Calculated properties

According to r2SCAN meta-GGA, the Ti-P pair (Ti on Mo's site and P on Mo's site) in Mo in Im-3m (108-site supercell, 4.46 Å apart, on lattice sites 4.46 Å apart, sharing 2 host neighbours) has a shortest P-Mo interatomic distance of 2.72 Å and an offset Δr(P) from the lattice site of 0.00 Å.